formula, symmetry, case, method, remark, result
reaction Mo((CH3)3CNH)((CH3)3CN)N* → Mo((CH3)3CN)N* + (CH3)3CNH* on Mo/N-terminated β-Mo2N(001), -, -, RPBE//rev-vdW-DF2, -, forward activation barrier from the adsorbed reactant 1.15 eV
diffusion of the pair of substitutional S and a vacancy on Al sites along the coincidence interface of Al3Sc(111) with Ru(0001), -, "3:13 coincidence cell, rotation angle 16.1°, Ru strained by 2.7% and 2.7%", RPBE, the same calculation in r2SCAN missed its lab check; an idealized interface, "ΔE_seg (reference: same defect in bulk Al₃Sc, negative = segregation favored) -0.96 eV"
C₂H₅ adsorbed on Ru(0001) precovered with 2.9 tmm per nm², -, "1.02 nm² cell, tmm: trimethylenemethane", optB88-vdW//rev-vdW-DF2, the same calculation in rev-vdW-DF2 missed its lab check on clean surfaces, formation energy referenced to gas-phase CH₄ and H₂ 1.53 eV; adsorption energy relative to that on the clean surface (positive = destabilized) 0.70 eV
In₂O₃ in the amorphous state, -, "In atom (bonded to 4 O; to 5 O without the defect; 2.49 Å from the defect) at an O vacancy (charge 0; the missing O was bonded to 3 In; nearest metals In at 1.9 Å, In at 2.0 Å, In at 2.3 Å, In at 2.5 Å and In at 3.4 Å)", LAK on r²SCAN geometries, "such values missed their lab check, which had only other elements; a learned potential made the glass; it may ionize in a larger cell; includes a lasting rearrangement of the glass", ¹¹⁵In quadrupolar coupling constant C_Q -136 MHz
reaction SiH2Cl2* → SiH2Cl* + Cl* on Si-terminated MnP-type RhSi(011) (axes b < a < c) precovered with 8.8 Cl per nm², -, 1.58 nm² surface supercell, harmonic transition-state theory on RPBE//rev-vdW-DF2, -, "log10 of the reactive sticking coefficient at 300 °C, neglecting site blocking by the layer -31.3"
amorphous In-Ga oxide (In:Ga = 2:1), -, "O atom (bonded to 3 In; to 3 In and 1 Ga without the defect; 3.33 Å from the defect) at an O vacancy holding one H (charge -1; as H on metal; the missing O was bonded to 2 In and 1 Ga; nearest metals In at 1.9 Å, In at 2.0 Å, Ga at 2.8 Å, In at 3.4 Å and In at 3.4 Å)", r²SCAN, "such values missed their lab check; a learned potential made the glass; it may ionize in a larger cell; metals trap two of the electrons, and in HSE06 such forms are almost never as stable as charge +1; includes a lasting rearrangement of the glass", ¹⁷O NMR quadrupolar coupling parameter C_Q 4.96 MHz; EFG asymmetry parameter η 0.81
c-BN, -, "Bᵢ defect, total spin moment of 0 μB in the +1 charge state and 1 μB in the 0 charge state, with a metastable structure in the 0 charge state", r²SCAN, such values missed their lab check, FWHM at 0 K of the luminescence from electron capture by a centre of charge +1 0.45 eV; luminescence band width at 0 K for capture of a hole by the defect with charge 0 0.71 eV
amorphous oxide with a metal composition of In:Ga:Zn = 10:1:1, -, "Ga atom (bonded to 5 O at 1.83 to 2.13 Å), no defects, quench #7", r²SCAN with semicore states, "such values missed their lab check; a learned potential made the glass; the sign means little, as η is near 1", ⁷¹Ga quadrupole coupling constant (C_Q) 17.9 MHz
zinc-blende GaAs, F-43m, "S on As's site next to a vacancy of Ga, in its lowest form at each charge", DD-r²SCAN, the spin is unsure, "acceptor ionization energy (0/-) 0.28 eV; shift per unit pressure of the (0/-1) defect level measured from the valence band edge, E_T − E_V -7 meV/GPa; pressure coefficient of the depth of the (0/-1) charge transition level below the conduction band edge 121 meV/GPa"
sapphire (Al₂O₃), -, "F(O)-La(Al) associate, charge 0, spin 1/2, about C1 symmetry, nucleus: O with 4 Al at 1.87 to 2.01 Å, 2.01 Å from the atom with the most spin", HSE06, this charge is never the stable one, principal component of A(¹⁷O) with the smallest absolute value -41.1 MHz; intermediate-magnitude principal value of the ¹⁷O hyperfine tensor -41.3 MHz; ¹⁷O principal hyperfine coupling constant (largest in magnitude) -54.5 MHz; core spin-polarisation contribution to A_iso(¹⁷O) 2.54 MHz
CoSi₂, Fm-3m, "anti-site disordering, long-range order parameter S = 0.50 (S = 1 fully ordered, S = 0 fully random), ferromagnetic starting moments", r²SCAN on PBEsol geometries, "the lattice partly rebuilt itself on relaxing; a cell changed shape, which a film might not allow; not fully relaxed; this functional tends to overestimate metals' moments", site-averaged absolute magnetic moment 0.08 μB; maximum absolute atomic magnetic moment 1.88 μB
wet-etch reaction in which aqueous OH⁻ breaks the Ge-Ge bond of germanium modeled as a Ge(GeH₃)₂F-GeH₃ cluster, -, "3 extra explicit H2O, [etchant] = 1 M, associative pathway", PBE0-D3(BJ)/SMD//B3LYP-D4, this method missed its lab check; ωB97M-V's barriers for Ge and SiGe are far above those from measured etch rates, "Δ‡G at 25 °C (greatest increase from the reactants or any preceding local minimum) 83.5 kJ mol⁻¹; log10 k (Eyring, per bond, k in s⁻¹, 25 °C, 1 M etchant) -1.8"
amorphous oxide with a metal composition of In:Ga:Zn = 5:1:3, -, "O atom (neighbours Zn at 2.02 Å (which has 5 O), In at 2.03 Å (5 O), In at 2.05 Å (6 O)), no defects, quench #5", LAK ΔSCF on r²SCAN geometries, not checked against measurements; a learned potential made the glass, "E_B(O 1s) − ⟨E_B(O 1s, defect-free film)⟩ -0.39 eV"
2H-WSe₂, P6₃/mmc, "Re(W) defect, total magnetic moment 1 μB for q = 0 and 0 μB for q = -1", HSE06, probably too deep, acceptor ionization energy (0/-) 1.39 eV; transition level ε(0/-) measured down from the CBM 0.04 eV
wurtzite GaN, P6₃mc, "Fe(Ga)-Sc(Ga) associate, 0 charge state, S = 5/2, symmetry close to C1", DD-PBE0 on HSE06 geometries, -, total spin population on the Fe atoms 4.05 electrons; total spin population on the Ga atoms 0.12 electrons; total spin population on the N atoms 0.81 electrons; total spin population on the Sc atoms 0.03 electrons
subsurface O_i in PtSi(011) (Si termination), -, "b < a < c setting, O coverage 1.3 nm⁻², lowest-energy site ≤ 2.37 Å deep", rev-vdW-DF2, "this method missed its lab check on pure metals; metastable, as a structure with a displaced host atom lies lower; reference state: metastable, as a structure with a displaced host atom lies lower", energy with respect to surface-adsorbed O 1.47 eV
β-ZrF₄(100) + 1 ZrF₄ unit, -, "reaction Zr* + N2H4(g) → Zr(N2H4)* at the added Zr atom (originally bonded to 6 F), surface unit cell of 1.54 nm²", rev-vdW-DF2//r²SCAN+rVV10, not checked against measurements, ΔE of ligand uptake -2.01 eV
the aqueous cleavage of the Mo-O bond of MoO2(OH)-OMoO2OH (a cluster model of MoO3) by H3PO4, -, "no further explicit waters, etchant at 1 mol/L, a path on which the metal first binds the new group", LC-ωPBE-D3(BJ)/SMD//B3LYP-D4, "this method missed its lab check; includes the metal's uptake of water; the metal may hold too few waters; forms with a further bridge, which can be much lower, were left out", "Gibbs free energy of association of the separated reactants into the reactant complex at 25 °C -1.9 kJ mol⁻¹; Gibbs free energy change at 25 °C from the separated reactants to transition state 1 (Mo-O bond-forming step) 7.1 kJ mol⁻¹; relative free energy ΔG of IM1 at 25 °C (bond still intact, new ligand other than water at the metal centre, separated reactants taken as zero) -12.8 kJ mol⁻¹; ΔG of TS2 vs. separated reactants (H transfer, 25 °C) 19.6 kJ mol⁻¹; ΔG(separated reactants → Int2) at 25 °C, with the bond still intact and a new ligand other than water on the metal 16.6 kJ mol⁻¹; Gibbs free energy of TS3 (Mo-O bond cleavage) relative to the separated reactants at 25 °C 23.7 kJ mol⁻¹"
amorphous oxide of In and Zn in the atomic ratio 1:2, -, "O atom (neighbours Zn at 1.94 Å (which has 4 O), Zn at 2.05 Å (5 O), In at 2.18 Å (5 O), In at 2.24 Å (6 O)), melt-quench model no. 5, without defects, 1 eV smearing, energy calibration from the experimental ZnO peak position", r²SCAN with half a core hole, such values missed their lab check; a learned potential made the glass, "onset energy of the oxygen K-edge NEXAFS spectrum at the 0.25 Mb level 531.58 eV; center of gravity of the O K-edge absorption from 528 to 548 eV 538.45 eV; X-ray absorption peak energy E_p (O K edge, 1st of 2 peaks) 534.3 eV; energy position of oxygen K-edge XANES peak 2 of 2 538.0 eV"
HfZrO₄, Pc, "Ga(Hf)-N(O) associate, polar orthorhombic phase, Hf and Zr in alternate (001) planes, charge +1, spin 1/2, on the O site with 2 Hf and 1 Zr at a mean 2.11 Å, about C1 symmetry, nucleus: Hf with 7 O at 2.08 to 2.30 Å, 3.07 Å from the atom with the most spin", DD-PBE0 on HSE06 geometries, -, N↑ − N↓ in the atom's Voronoi cell 0.008 electrons
hexagonal La₂O₃, -, "Al(La)-Vac(O) associate, charge +1, spin 1/2, on the O site with 6 La at a mean 2.73 Å, about Cs symmetry, nucleus: La with 6 O at 2.34 to 2.70 Å, with the most spin", HSE06, the isotropic part lacks core polarization, ¹³⁹La Fermi contact hyperfine coupling 233 MHz; lanthanum-139 axial hyperfine parameter b (with A∥ = a + 2b) 30.2 MHz
SiH3(NEt2) adsorbed on bare monoclinic ZrO2(-111), -, "non-dissociative adsorption, θ = 0.75 nm⁻²", HSE06-D3//r²SCAN+rVV10, not checked against measurements, "adsorption energy, negative when adsorption is favourable -1.98 eV"
reaction Cu(hfac)2(g) + 3 (CH3)3CNH2(g) → Cu(s) + Hhfac(g) + 3 CH3C(CH2)CH3(g) + 3 HCN(g) + 2 CO(g) + 6 HF(g), -, "Hhfac: hexafluoroacetylacetone (enol), hfac: hexafluoroacetylacetonate", RPBE//rev-vdW-DF2, "this method missed its lab check, putting depositions too far uphill", "electronic reaction energy ΔE_r 3.77 eV; Gibbs reaction energy at 200 °C, all gases at 1 bar each -5.60 eV; Gibbs reaction energy at 300 °C, all gases at 1 bar each -7.36 eV; Gibbs reaction energy at 400 °C, all gases at 1 bar each -9.11 eV"
gaseous ZnBrI, -, name: bromoiodozinc, binary-encounter-Bethe (BEB) theory on G0W0 levels//ωB97X-D3(BJ), not checked against measurements, total electron impact ionisation cross-section at 100 eV 11.5 Å²; total electron impact ionisation cross-section at 200 eV 8.95 Å²; total electron impact ionisation cross-section at 500 eV 5.36 Å²; total electron impact ionisation cross-section at 1000 eV 3.33 Å²
α-cristobalite SiO₂(101) surface with a single-silanol density of 4.9 nm⁻², -, "reaction O-V(NMe2)3* → O-V(NMe2)(NMeCH2)* + HNMe2 (hydrogen transfer between ligands; following O-H* + V(NMe2)4 → O-V(NMe2)3* + HNMe2; the grafted V is bonded to one O of the surface), surface cell area 1.63 nm²", ωB97M-V//r²SCAN+rVV10, not checked against measurements; the initial surface has a lower form; the reference surface isn't in its lowest form, "energy change of reaction, final state = separated products 1.24 eV; energy change of reaction up to the adsorbed products 0.31 eV"
amorphous oxide of Ga and Zn in the atomic ratio 1:1, -, "O atom (bonded to 2 Ga and 2 Zn at 1.88 to 2.47 Å), no defects, quench #7", LAK on r²SCAN geometries, such values missed their lab check; a learned potential made the glass, ¹⁷O NMR quadrupolar coupling parameter C_Q 3.40 MHz
amorphous oxide of Ga and Zn in the atomic ratio 5:1, -, "O atom (bonded to 3 Ga; 2.66 Å from the defect) at an O vacancy (charge 0; the missing O was bonded to 3 Ga; nearest metals Ga at 1.5 Å, Ga at 1.5 Å, Ga at 2.4 Å, Ga at 2.9 Å and Ga at 3.3 Å)", LAK on r²SCAN geometries, such values missed their lab check; a learned potential made the glass, ¹⁷O NMR quadrupolar coupling parameter C_Q 5.50 MHz
monoclinic HfO2, P21/c, "Sc on Hf's site next to interstitial Cu, net spin 0 μB at charge +2 and 1 μB at charge +1", DD-r²SCAN, such values missed their lab check, "E_em for electron capture at q = +2 (vertical, if radiative) 4.23 eV; vertical photoionization energy for electron emission from charge state +1 6.45 eV"
InGaZnO4, P2/m, "Mg on Zn's site next to N on O's site, with its cations ordered, on the O site with 2 Ga + 2 Zn neighbours at a mean 1.99 Å, net spin 1 μB at charge +2 and 0 μB at charge +1, in a metastable form at charge +1", DD-r²SCAN, one charge is never the lowest (negative U); the pair isn't bound at some charges; such values missed their lab check, "relaxation energy in charge state +2, from the equilibrium geometry of charge state +1 1.35 eV; S (q = +2, from the q = +1 geometry) 32; effective phonon energy ħΩ in charge state +2, along the +2/+1 configuration coordinate 38 meV; relaxation energy in charge state +1, from the equilibrium geometry of charge state +2 1.39 eV; S (q = +1, from the q = +2 geometry) 36; effective phonon energy ħΩ in charge state +1, along the +2/+1 configuration coordinate 35 meV"
NiAl, Pm-3m, "randomly distributed Cl_Ni substitutional defects, c = 6.1/100 per lattice site, or 12% relative to Ni sites only", PBEsol, many defects may have changed form on relaxing, volumetric mass density 5.50 g/cm^3; volume change relative to the perfect crystal with the same number of lattice sites (uncertainty at least 0.5 percentage points) 7.1 %
transition state for diffusion of Cl into the Ni-terminated δ-Ni2Si(100) surface, -, "axes b < a < c, 1.9 Cl atoms/nm², between its most stable site on the surface and that 2.15 to 4.3 Å deep", rev-vdW-DF2, "a whole plane shifted sideways, so it may depend on the slab's size; the saddle leads to a state with a displaced host atom", frozen-host vibration frequency of the chlorine atom for the softer of its two modes transverse to the path 183 1/cm; upper transverse-mode frequency of chlorine in the rigid-lattice approximation 293 1/cm
Ta, P4₂/mnm, Feᵢ migration, optB86b-vdW on r²SCAN geometries, not checked against measurements; activation energies built on it missed their lab check, 3D migration barrier 1.26 eV